Calculated properties

a-InGaZnO4 at a low density of 5.53 g/cm³, O atom (bonded to 1 In, 1 Ga and 2 Zn; 3.26 Å from the defect) at an O vacancy (charge +2; the missing O was bonded to 3 In; nearest metals In at 2.3 Å, In at 2.4 Å, In at 3.0 Å, Ga at 3.5 Å and In at 3.6 Å) by r2SCAN (remark: such values missed their lab check; a learned potential made the glass; includes a lasting rearrangement of the glass) -> ¹⁷O quadrupolar coupling constant C_Q -2.12 MHz, asymmetry parameter of the nuclear quadrupole interaction 0.51